compound; system; method; remark; internuclear distance of the oxygen-hydrogen bond [Å]; internuclear distance of the oxygen-hafnium bond [Å]; d(H···A) of the H-bond accepted from O [Å]; Δz above the uppermost heavy atom of the adsorbate-free surface [Å]
α-cristobalite SiO2(101) with 4.9 single silanols per nm²; "O atom (in C6H15HfO3; bonded to H and Hf; accepting an H bond from O) of the adsorbed product of the step O-Hf(OiPr)3* + H2O → O-Hf(OH)(OiPr)2* + iPrOH (earlier: Hf(OiPr)4 monomer binds at O-H and loses OiPr as iPrOH), coverage 0.61 per nm²"; r²SCAN+rVV10; the product may have lower forms; 0.96; 2.03; 1.82; 1.5